Task: estimate the LDA result for Li/In co-substituted wurtzite ZnO with cation-site fractions of 4.17% Li and 4.17% In (zero stress, single Zn₄₄Li₂In₂O₄₈ SQS, homogeneous polarization switching via the nonpolar h-BN-like phase) (remark: the same calculation in r2SCAN+rVV10 missed its lab check; real films switch at far lower fields).
Answer: forward intrinsic coercive field (maximum-slope estimate from the switching path) 16.6 MV/cm and intrinsic Ec from the steepest slope of the path (backward) 16.4 MV/cm

Task: estimate the r2SCAN+rVV10 result for the reaction [C6H6N]* + HfCp(NMe2)3 → NMe2* + [C6H6N]Hf(C5H5)(NMe2)2 (HfCp(NMe2)3 = (cyclopentadienyl)tris(dimethylamido)hafnium) at a full inhibitor layer of aniline (bound by aniline + OH* → C6H6N* + H2O; 4.2 per nm²) on amorphous HfO₂ with 6.7 OH/nm² (slab cell with a surface area of 1.19 nm²) (remark: not checked against measurements; from a constrained structure, not a true saddle; one patch of a glass that a learned potential made).
Answer: ΔE‡ relative to the separated reactants 2.73 eV and activation energy Ea referenced to the adsorbed state 3.46 eV

Q: What does rev-vdW-DF2 on r2SCAN+rVV10 geometries give for the reaction Si-O + HCl → Si-Cl + H-O of one molecule with one Si-O bond in amorphous Si₃₆O₇₅H₆ cell representing SiO₂ with one OH per six silicon atoms (single 1.61 Å bond picked for low TS energy, attacked Si 4-fold coordinated by O, leaving O 2-fold coordinated by Si, bond angle at that O 140°) (remark: not checked against measurements; the glass is a bond-switching model)?
A: The initial-state energy (molecule next to the bond) referenced to the free gas and the bare glass is -0.43 eV.

Task: estimate the PBEsol at r2SCAN's lattice result for the vacancy–hydrogen complex (V(Si)–Hᵢ) in 4H-carborundum [P6₃mc] (4H polytype, charge -2, C1 but nearly Cs symmetry, local vibrational mode: the 3rd highest of 3, a bend or wag of H across its bond to C) (remark: may lie within the host's longitudinal optical band).
Answer: harmonic wavenumber 960 cm-1

Task: estimate the rev-vdW-DF2 result for the reaction Cu(P(CH3)3)Cp(g) → Cu(s) + P(CH3)3(g) + 5/2 C2H2(g) (remark: this method missed its lab check, putting depositions too far uphill).
Answer: ΔE_rxn (electronic) 4.90 eV, reaction free energy at 200 °C with each gas at 1 bar 2.78 eV, reaction free energy at 300 °C with each gas at 1 bar 2.39 eV and reaction free energy at 400 °C with each gas at 1 bar 2.00 eV

Task: estimate the r2SCAN ΔSCF on r2SCAN+rVV10 geometries result for a Ti atom (bonded to 4 Cl, and to 4 Al of the surface) of intact adsorbed TiCl4 on clean Al(111) surface (coverage 0.91 × 10¹⁴ cm⁻²) (remark: its lab check passed, but had no case like this; its calibration, in a metal, may not carry over; less sure for a transition metal in a compound).
Answer: Ti 2p3/2 core-level binding energy relative to EF (calibrated against one experimental peak) 454.82 eV

Q: What does ωB97M-V/SMD//B3LYP-D4 with no outer waters give for [Cd(C₆H₄O₂)(H₂O)₃] in water (distorted square pyramidal, singlet, ligand bound by 2 phenolic O; ligand, in any protonation state: catecholate)?
A: The Cd IAO atomic charge is 1.57 e, the intrinsic atomic orbital charge on the catecholate ligand is -1.75 e, the ⟨q_IAO⟩ of the H₂O ligands is 0.06 e and the net atomic charge of the most positive H from IAO population analysis is 0.433 e.

Task: estimate the RPBE + transition-state theory with r2SCAN vibrations result for Pd2Si [P-62m] (stoichiometric crystal) (remark: the same calculation in r2SCAN missed its lab check on diffusion in compounds; the vibrations may not be converged with the k-points; the crystal distorts easily, so it may depend on the cell; may be far off, as the crystal is nearly unstable; a lower path may exist).
Answer: lg(D⊥c/(cm²/s)) of Pd, net-transport non-tracer diffusivity, T = 100 °C -16.9, lg(D⊥c/(cm²/s)) of Pd, net-transport non-tracer diffusivity, T = 300 °C -13.1 and lg(D⊥c/(cm²/s)) of Pd, net-transport non-tracer diffusivity, T = 400 °C -12.0

Q: What does ωB97M-V//ωB97X-D3(BJ) give for gaseous InF2(NHMe2) (name: (dimethylamine)difluoroindium) (remark: not checked against measurements)?
A: The IE_ad is 7.22 eV.

Q: What does PBEsol give for a rutile TiO₂ supercell (8 formula units) containing 1 oxygen vacancy and 2 Ga substituting for Ti (lowest-energy configuration found, (001) film under -2% biaxial strain, space group P1, ideal rutile axes with a ≤ b, single domain, constant strain, 0 K) (remark: the same calculation in r2SCAN+rVV10 missed its lab check; functionals disagree on whether it's polar; the cell is polar, so this may be a frozen ferroelectric's response; undoped rutile TiO2 comes out much too soft)?
A: The effective out-of-plane k value over ±1 MV/cm is 58.4, the induced out-of-plane polarisation at a field of 1 MV/cm, in the stiffer sense is 4.99 μC/cm² and the volumetric energy storage density (ESD) at 1 MV/cm across the film thickness in the stiffer bias polarity is 2.47 J/cm³.

Q: What does r²SCAN give for an O atom (of a hydroxyl; neighbours Zn at 2.14 Å (which has 5 O), In at 2.17 Å (6 O), In at 2.22 Å (6 O); H at 0.980 Å; 0.98 Å from the defect) at interstitial H (charge +1; as a hydroxyl; nearest metals In at 2.6 Å, In at 2.6 Å, Zn at 2.7 Å, Zn at 2.8 Å and Zn at 3.0 Å) in amorphous indium-zinc oxide (2:1 In:Zn) (remark: not checked against measurements; a learned potential made the glass; includes a lasting rearrangement of the glass; without the cell's charged background, about 0.2 eV higher per unit of positive charge; with the core hole its sign may differ)?
A: The O 1s XPS binding energy shift (initial-state approximation) referenced to the mean of all O sites in the defect-free film is 1.10 eV and the O 1s binding energy shift in the initial-state approximation, relative to the same atom without the defect is 1.25 eV.

Q: What does r²SCAN give for an O atom (bonded to 1 In, 1 Ga and 1 Zn; 3.29 Å from the defect) at interstitial H (charge +1; as a hydroxyl; nearest metals Ga at 2.5 Å, Ga at 2.6 Å, Ga at 2.7 Å, In at 2.8 Å and Zn at 2.8 Å) in a-InGaZnO₄ cooled at a rate of 270 × 10¹² K/s (remark: such values missed their lab check; a learned potential made the glass)?
A: The electric quadrupole coupling constant C_Q of the O-17 nucleus is 4.04 MHz and the quadrupolar asymmetry parameter ηQ is 0.81.

Q: What does transition-state theory on r2SCAN+rVV10 give for the reaction [C2H3O2]* + Ru(tmm)(CO)3 → [C2H3O2]Ru(tmm)(CO)2* + CO (Ru(tmm)(CO)3 = tricarbonyl(trimethylenemethane)ruthenium) at a full inhibitor layer of acetic acid (bound by AcOH + OH* → C2H3O2* + H2O; 4.1 per nm²), less one molecule per cell, on amorphous TiO₂ with 4.1 OH/nm² (1.46 nm² supercell, gas pressure 10 Pa) (remark: not checked against measurements; an unconfirmed saddle; one patch of a glass that a learned potential made; with estimated vibrations)?
A: The log10 of the site-normalised net rate (s⁻¹) at 150 °C, parallel reactions not considered is -16.3, the log10 of the site-normalised net rate (s⁻¹) at 250 °C, parallel reactions not considered is -13.4 and the log10 of the site-normalised net rate (s⁻¹) at 350 °C, parallel reactions not considered is -11.4.

Q: What does rev-vdW-DF2 give for the reaction CH3CH* → CH3* + CH* on Co/Si-terminated CoSi(100) (remark: not checked against measurements)?
A: The reaction energy E_rxn, non-interacting separate adsorbates is 0.14 eV.

Q: What does RPBE//rev-vdW-DF2 give for the reaction cyclo[C(CH2CH3)CH2CH2CHCH]* → EtCpH* + H* on Ir(111) (EtCpH: 1-ethylcyclopentadiene) (remark: not checked against measurements)?
A: The reaction energy E_rxn, non-interacting separate adsorbates is -0.41 eV.

Task: estimate the r²SCAN result for LaIrAs [I4₁md] (after r2SCAN structural relaxation).
Answer: ⟨vF⟩ 4.13 ×10⁵ m/s